When orthorhombic Sc4InSe6 (space group Cmcm, orthorhombic) is calculated with DFT-r2SCAN, the E_form is -1.68 eV per atom.